1. (100)-oriented Sr$_3$Ga$_2$O$_6$ surface [Cmc2$_1$]: r2SCAN meta-GGA surface energy 0.81 J/m²
2. Ba6ThO8 [Fm-3m], temperature: 300, mass of: Ba, mass: 16.0: Boltzmann equation in r2SCAN, with Ba's mass set to 16 mean lattice thermal conductivity at 300 K by the Boltzmann equation in r2SCAN, with one element's mass changed 2.53 W/(m K), lattice thermal conductivity in its best direction at 300 K by the Boltzmann equation in r2SCAN, with one element's mass changed 2.53 W/(m K), lattice thermal conductivity in its worst direction at 300 K by the Boltzmann equation in r2SCAN, with one element's mass changed 2.53 W/(m K), ratio of the best direction's lattice thermal conductivity to the worst's at 300 K by the Boltzmann equation in r2SCAN, with one element's mass changed 1.00, mean lattice thermal conductivity with one isotope of each element at 300 K by the Boltzmann equation in r2SCAN, with one element's mass changed 2.53 W/(m K), mean width of the phonons, as a share of their frequency, at 300 K by the Boltzmann equation in r2SCAN, with one element's mass changed 7.25 %
3. ZnPt$_3$O$_6$ [Cmmm], element: Zn: r2SCAN, harmonic lowest optical phonon at Γ (negative if imaginary) by r2SCAN 100 cm⁻¹, highest phonon at Γ without the LO shift by r2SCAN 741 cm⁻¹, lowest phonon among the waves that double the cell (negative if imaginary) by r2SCAN 33 cm⁻¹, most imaginary phonon (negative, or 0 if there is none) by r2SCAN 0 cm⁻¹, top of the phonon spectrum by r2SCAN 779 cm⁻¹, mean phonon frequency by r2SCAN 390 cm⁻¹
4. Mg$_2$VO$_3$ [P-3m1], temperature: 300, grain: 50, mass of: V, mass: 24.3: Boltzmann equation in r2SCAN+U, with V's mass set to 24.3 (remark: without scattering by spins) mean lattice thermal conductivity at 300 K by the Boltzmann equation in r2SCAN+U, with one element's mass changed 42.31 W/(m K), lattice thermal conductivity in its best direction at 300 K by the Boltzmann equation in r2SCAN+U, with one element's mass changed 43.76 W/(m K), lattice thermal conductivity in its worst direction at 300 K by the Boltzmann equation in r2SCAN+U, with one element's mass changed 41.58 W/(m K), ratio of the best direction's lattice thermal conductivity to the worst's at 300 K by the Boltzmann equation in r2SCAN+U, with one element's mass changed 1.05, mean lattice thermal conductivity with one isotope of each element at 300 K by the Boltzmann equation in r2SCAN+U, with one element's mass changed 47.73 W/(m K), lattice thermal conductivity along a at 300 K by the Boltzmann equation in r2SCAN+U, with one element's mass changed 41.58 W/(m K)
5. PtGaGe [F-43m]: r2SCAN meta-GGA shear modulus 22 GPa, Young's modulus 61 GPa
6. Sr$_3$Ir(CN)$_3$ [P6$_3$/m]: HSE06 hybrid DFT computed band gap 1.59 eV
7. HfTaC$_2$ [R-3m]: Eliashberg theory (on r2SCAN's linear response, with PBEsol's spin-orbit correction) coherence length without defects in r2SCAN, with any correction for spin-orbit coupling 178 nm, product of λ and the phonons' mean square energy in r2SCAN, with any correction for spin-orbit coupling 1235 meV², logarithmic mean energy of the phonons that couple in r2SCAN, with any correction for spin-orbit coupling 27.8 meV
8. Ba$_2$InO$_3$F [P4/nmm]: r2SCAN meta-GGA shear modulus 38 GPa, Young's modulus 100 GPa